PBEsol ΔSCF on HSE06 geometries predicts that an added O atom (bonded to 1 H at 0.96 Å and 1 Si at 1.61 Å with an angle of 123°; 5.0 Å into the amorphous SiO2 from the interface) at a Si dangling bond (backed by three O) with added OH (charge 0; 5.4 Å into the amorphous SiO2 from the interface) in a stack of SiO2/Si(001) structure after nitridation (remark: atoms' shifts narrowly missed their lab check; one small model of the interface) has a ΔEB(O 1s) referenced to the average line position inside the a-SiO2 layer without the defect of -0.19 eV, an initial-state O 1s CLS vs. the mean line of the defect-free a-SiO2 interior of -0.39 eV and a screening contribution to the O 1s binding-energy shift with respect to the average inside the a-SiO2 without the defect of 0.20 eV.